{"formula": "amorphous InGaZnO₄", "case": "Ga atom (with a share of the trapped electrons; neighbours O at 1.90, 1.92 and 1.94 Å; nearest metal Zn at 2.59 Å; 3.98 Å from the defect) at an O vacancy holding one H (charge -1; as H on metal; the missing O was bonded to 1 In, 2 Ga and 1 Zn; nearest metals Ga at 1.8 Å, Ga at 2.1 Å, In at 2.3 Å, Zn at 2.4 Å and In at 3.7 Å)", "xc": "r²SCAN ΔSCF", "remark": "not checked against measurements; a learned potential made the glass; metals trap two of the electrons, and in HSE06 such forms are almost never as stable as charge +1; without the cell's charged background, about 0.2 eV higher per unit of positive charge", "Ga 2p BE shift vs. mean Ga BE of the defect-free film [eV]": -0.47}